Simulation summary

At the HSE06 level, Co3Ni2 (space group R-3m) shows a formation energy of -0.09 eV per atom.
At the PET-OMat-S (machine-learned potential) level, Sr4SbPBr2 (space group P21/m) shows a formation energy of -1.56 eV per atom.